First-principles data

Crystal	Symmetry	Functional	Result
tetragonal Sr3In2O5Se	P4/mmm	SevenNet-0 (machine-learned potential)	G_VRH 15.07 GPa; Young's modulus E in the Hill approximation 42.22 GPa; single-crystal elastic constant C11 118.6 GPa; single-crystal elastic constant C12 110.1 GPa; single-crystal elastic constant C13 41.28 GPa; single-crystal elastic constant C33 74.34 GPa
monoclinic GdY3O4F4	Cm	PBEsol	G_VRH 65.82 GPa; Young's modulus E in the Hill approximation 171.0 GPa; maximum zone-centre phonon frequency ω_max of the modelled cell 558.3 cm-1; largest local magnetic moment (spin contribution) 6.858 μB; mixing energy relative to GdOF and YOF in the R-3m structure 1.088 meV atom⁻¹; ν_VRH 0.299
monoclinic sodium magnesium bismuth oxide (Na3Mg2BiO6)	C2/m	MACE-MPA-0 (machine-learned potential)	G_VRH 57.25 GPa; Young's modulus E in the Hill approximation 140.6 GPa; ν_VRH 0.228; longitudinal sound velocity v_l (polycrystalline) 5.808 km/s; transverse sound velocity v_t of the polycrystalline aggregate 3.446 km/s; Debye temperature Θ_D from the average sound velocity 494.5 K
rhombohedral gold gallium antimonide (Au2GaSb)	R3m	MACE-MPA-0 (machine-learned potential)	G_VRH 7.55 GPa; Young's modulus E in the Hill approximation 21.87 GPa; single-crystal elastic constant C11 69.79 GPa; single-crystal elastic constant C12 64.79 GPa; single-crystal elastic constant C13 68.51 GPa; single-crystal elastic constant C33 105.5 GPa
hexagonal Mg-Ag-Zn compound MgAgZn	P-6m2	PET-MAD-S 1.6 (machine-learned potential)	G_VRH 36.31 GPa; Young's modulus E in the Hill approximation 93.34 GPa; single-crystal elastic constant C11 148.9 GPa; single-crystal elastic constant C12 68.14 GPa; single-crystal elastic constant C13 30.22 GPa; single-crystal elastic constant C33 113.7 GPa
W5Ta4	C2/m	MACE-MPA-0 (machine-learned potential)	G_VRH 109.3 GPa; Young's modulus E in the Hill approximation 293.3 GPa; ν_VRH 0.341; longitudinal sound velocity v_l (polycrystalline) 5.030 km/s; transverse sound velocity v_t of the polycrystalline aggregate 2.471 km/s; Debye temperature Θ_D from the average sound velocity 321.8 K
trigonal hafnium manganese phosphide (Hf3MnP4)	P3m1	SevenNet-l3i5 (machine-learned potential)	G_VRH 64.92 GPa; Young's modulus E in the Hill approximation 171.4 GPa; single-crystal elastic constant C11 227.1 GPa; single-crystal elastic constant C12 125.5 GPa; single-crystal elastic constant C13 127.4 GPa; single-crystal elastic constant C33 217.3 GPa
LaInSiSn	Pmmm	PET-OMAD-S (machine-learned potential)	G_VRH 29.60 GPa; Young's modulus E in the Hill approximation 77.85 GPa; ν_VRH 0.315; longitudinal sound velocity v_l (polycrystalline) 3.962 km/s; transverse sound velocity v_t of the polycrystalline aggregate 2.060 km/s; Debye temperature Θ_D from the average sound velocity 238.5 K
monoclinic ordered Al0.25Ga0.75As0.5Sb0.5	C2	MACE-MPA-0 (machine-learned potential)	G_VRH 28.54 GPa; Young's modulus E in the Hill approximation 72.67 GPa; maximum zone-centre phonon frequency ω_max of the modelled cell 310.8 cm-1; mixing energy relative to Al2AsSb and Ga2AsSb in the I-42d structure -2.524 meV atom⁻¹; ν_VRH 0.273; estimated Vickers hardness (empirical correlation) 4.309 GPa
trigonal hafnium titanium zirconium nitride (Hf2Ti3ZrN6)	P-3m1	PET-MAD-S 1.6 (machine-learned potential)	G_VRH 143.7 GPa; Young's modulus E in the Hill approximation 357.0 GPa; single-crystal elastic constant C11 405.9 GPa; single-crystal elastic constant C12 120.9 GPa; single-crystal elastic constant C13 160.2 GPa; single-crystal elastic constant C33 384.8 GPa
cubic ordered Si0.25Ge0.75C	P-43m	r2SCAN	G_VRH 169.4 GPa; Young's modulus E in the Hill approximation 395.6 GPa; maximum zone-centre phonon frequency ω_max of the modelled cell 790.5 cm-1; mixing energy relative to SiC and GeC in the F-43m structure 5.352 meV atom⁻¹; ν_VRH 0.168; estimated Vickers hardness (empirical correlation) 25.58 GPa
AlGa2BSb3As	Pm	SevenNet-l3i5 (machine-learned potential)	G_VRH 20.71 GPa; Young's modulus E in the Hill approximation 54.68 GPa; maximum zone-centre phonon frequency ω_max of the modelled cell 545.9 cm-1; mixing energy relative to AlB3Sb3As and AlGa3Sb3As in the Pm structure 37.24 meV atom⁻¹; ν_VRH 0.320; estimated Vickers hardness (empirical correlation) 3.127 GPa
monoclinic ordered W0.625Mo0.375	Pm	EAM (force field)	G_VRH 128.3 GPa; Young's modulus E in the Hill approximation 333.5 GPa; ν_VRH 0.299; longitudinal sound velocity v_l (polycrystalline) 5.446 km/s; transverse sound velocity v_t of the polycrystalline aggregate 2.915 km/s; Debye temperature Θ_D from the average sound velocity 380.1 K
orthorhombic ordered HfPTe0.5Se0.5	Imm2	PET-OMat-S (machine-learned potential)	G_VRH 53.84 GPa; Young's modulus E in the Hill approximation 134.3 GPa; ν_VRH 0.247; longitudinal sound velocity v_l (polycrystalline) 4.330 km/s; transverse sound velocity v_t of the polycrystalline aggregate 2.510 km/s; Debye temperature Θ_D from the average sound velocity 304.2 K
hexagonal ordered EuAg3Al0.5Ga1.5	P-6m2	PET-OMat-S (machine-learned potential)	G_VRH 26.91 GPa; Young's modulus E in the Hill approximation 70.71 GPa; single-crystal elastic constant C11 94.74 GPa; single-crystal elastic constant C12 47.91 GPa; single-crystal elastic constant C13 42.49 GPa; single-crystal elastic constant C33 116.0 GPa
wolframite-type ScNbO4	-	PET-OMAD-S (machine-learned potential)	G_VRH 60.74 GPa; Young's modulus E in the Hill approximation 162.4 GPa; maximum zone-centre phonon frequency ω_max of the modelled cell 794.3 cm-1; ν_VRH 0.337; longitudinal sound velocity v_l (polycrystalline) 7.130 km/s; transverse sound velocity v_t of the polycrystalline aggregate 3.538 km/s